| formula | theory | remark | result |
|---|---|---|---|
| P63/mmc Mg(0001) on P63/mmc Cr2AlC(0001) | r2SCAN+rVV10 | - | interfacial work of separation 2.83 J/m^2; minimum interfacial distance 2.61 Å; work function of the film minus that of the substrate -0.869 eV |
| tetragonal Ba3SiO5(112) on a rhombohedral ZnTiO3(10-14) substrate | r2SCAN+rVV10 | - | interfacial work of separation 0.727 J/m^2; minimum interfacial distance 1.82 Å; interface dipole -1.84 eV |
| Fm-3m Pd(111) on P63/mmc MnTe(0001) | r2SCAN+rVV10 with HSE06 band edges | this method failed a lab check: a barrier's change between two metals on one substrate | E_c − E_F at the interface 0.949 eV; E_F − E_v at the interface 0.116 eV |
| monoclinic Ni3Sn4(001) on a rhombohedral Bi2Te3(0001) substrate | r2SCAN+rVV10 | - | minimum interfacial distance 2.51 Å; interface dipole -0.0182 eV |